compound & symmetry & system & theory & remark & DOS near E$_{F}$ (about ±0.2 eV) [states/eV per atom] \\
\hline
(100)-oriented Au$_{8}$In surface & #12 & film 8.6 angstroms in thickness & r2SCAN & doubtful & 0.323 \\